Computed values

indium gallium zinc oxide InGaZnO$_{4}$ (space group R3m, no. 160), under uniaxial strain of -4.5% in the [0001] direction | LDA | calculated band gap: 1.42 eV; vs lab value: unstrained InGaZnO4 (R-3m): band gap = 3.5 eV (single crystal)
frohbergite (FeTe$_{2}$) | LDA (remark: doubtful) | density of states within about 0.2 eV of the Fermi level: 0.163 states/eV per atom